| Formula | Symmetry | Theory | Result |
|---|---|---|---|
| rhombohedral YbCrF6 (ytterbium chromium fluoride) | R-3 | r2SCAN+U | minimum Cr–F interatomic distance 1.91 Å; minimum Yb–F interatomic distance 2.14 Å |
| monoclinic Li2Cu2ZrS4 (lithium copper zirconium sulfide) | C2/m | DFT (r2SCAN) | minimum Cu–S interatomic distance 2.26 Å; minimum Li–S interatomic distance 2.53 Å; minimum Zr–S interatomic distance 2.58 Å |